## GaCsTe$_2$(010) surface [C2/c]
r2SCAN results
remark: on (010), C next to Ga, H to Cs and Te
energy of CH4's fragments side by side in r2SCAN: 2.38 eV

## MnNa$_2$O$_2$(100) surface [C2/c]
r2SCAN results
remark: on (100), C next to Mn, H to Mn and Na
energy of CH4's fragments side by side in r2SCAN: 0.86 eV

## Re$_2$Dy$_2$Si$_2$B(001) surface [C2/m]
r2SCAN results
remark: on (001), nearest to Re and Si
energy of CH4's fragments side by side in r2SCAN: -0.64 eV

## Zn$_3$PtSr$_2$(20$\bar{1}$) surface [Cm]
r2SCAN results
remark: on the first side of (20−1), C next to Sr, H to Pt
energy of CH4's fragments side by side in r2SCAN: 0.24 eV

## orthorhombic Cu$_8$GeS$_6$(110) surface
r2SCAN results
remark: on (110), next to Cu
energy of CH4's fragments side by side in r2SCAN: 1.45 eV

## PtNbSi(210) surface [Pnma]
r2SCAN results
remark: on (210), C next to Nb, H to Nb and Si
energy of CH4's fragments side by side in r2SCAN: 0.33 eV

## Ni$_4$Ta$_3$(001) surface [I4/mmm]
r2SCAN results
remark: on the second side of (001), C next to Ni, H to Ni and Ta
energy of CH4's fragments side by side in r2SCAN: -0.33 eV

## HfZr3CN3 [Pm-3m], (100) surface
r2SCAN results
remark: on the Zr2CN side of (100), C next to Zr, H to C
energy of CH4's fragments side by side in r2SCAN: 0.60 eV

## Y3Cu11 [Immm], (100) surface
r2SCAN results
remark: on (100), next to Cu and Y
energy of CH4's fragments side by side in r2SCAN: -0.34 eV

## ZnPo [F-43m], (110) surface
r2SCAN results
remark: on (110), nearest to Po and Zn
energy of CH4's fragments side by side in r2SCAN: 1.68 eV

## LiZn2Ga [Pmmn], (001) surface
r2SCAN results
remark: on (001), C next to Li, H to Zn
energy of CH4's fragments side by side in r2SCAN: 1.49 eV

## AlIr$_2$Sc$_2$(001) surface [Immm]
r2SCAN results
remark: on (001), C next to Sc, H to Ir
energy of CH4's fragments side by side in r2SCAN: -0.39 eV